Computed values

## Si3CGe2 [Imm2], +4.5% biaxial strain in the (001) plane, other dimensions held
SevenNet-l3i5 (machine-learned potential) results
remark: doubtful: it relaxed to a cell whose proportions differ from the given one's by over 8%
strain energy: 38.96 meV atom⁻¹
average in-plane stress (tensile positive): 7.072 GPa

## LiBiTi2O6 [P4/mmm]
DFT-r2SCAN results
heat of formation: -2.5 eV atom⁻¹

## CoNiTe2 [P-3m1], -1% uniaxial strain along [0001]
DFT-PBEsol results
cell volume per atom: 18 Å³/atom

## fluorite-type AuIn2
MS2 results
average DOS within approximately ±0.2 eV of the Fermi level: 0.323 states/eV per atom
mean magnitude of the group velocity on the Fermi surface: 12.03 10⁵ m/s

## rhombohedral Mn2Ni4ZnSi [R-3m]
SevenNet-l3i5 (machine-learned potential) results
shear modulus (VRH average): 35.29 GPa
polycrystalline Young's modulus (Hill): 97.96 GPa
C11: 239.0 GPa
C12: 107.2 GPa
C13: 92.27 GPa
C33: 251.8 GPa

## orthorhombic Sn2SiGe3 [Imm2], -1% biaxial strain parallel to (001)
PET-OMat-S (machine-learned potential) results
strain energy: 1.478 meV atom⁻¹
average in-plane stress (tensile positive): -0.885 GPa

## CaAl2ZrO6 [R32], at 4.5 GPa
WC results
orientationally averaged effective hole mass (harmonic average): 0.963 mₑ

## tetragonal BaTiO3 [P4mm], +0.8% uniaxial strain along [001]
DFT-PBE results
lowest zone-center optical phonon frequency (negative if imaginary): -117.2 cm^-1
⟨ε_∞⟩: 5.770
isotropically averaged refractive index n(λ → ∞): 2.402
optical birefringence (extraordinary minus ordinary): -0.229
measured: unstrained BaTiO3 (P4mm): electronic permittivity = 5.76 (square of refractive index), refractive index = 2.4 (average); unstrained BaTiO3 (tetragonal, P4mm): size of the birefringence = 0.055 (single crystal, at 589 nm, 298 K, optically negative, nc < na)

## delafossite PtCoO2, uniaxially strained by +1% along [0001]
DFT-PBEsol results
remark: doubtful
average DOS within approximately ±0.2 eV of the Fermi level: 0.168 states/eV per atom

## tetragonal Li2GeWO6 [P4/m]
WC results
theoretical direct band gap: 2.234 eV

## rhombohedral Co3IrSi4 [R3]
GFN1-xTB (tight binding) results
shear modulus (VRH average): 62.00 GPa
polycrystalline Young's modulus (Hill): 165.9 GPa
C11: 258.6 GPa
C12: 136.2 GPa
C13: 130.6 GPa
C33: 231.9 GPa

## monoclinic AgCu7O4 [P2/m]
DFT-PBE results
theoretical direct band gap: 0.575 eV